DFT results

Within r²SCAN, trigonal CdPb2S2Se (P-3m1) is found to have a formation energy of -0.68 eV/atom.
HfV2B6 (P6/mmm) was studied in HSE06, where its average volume per atom equals 8.4 Å3/atom.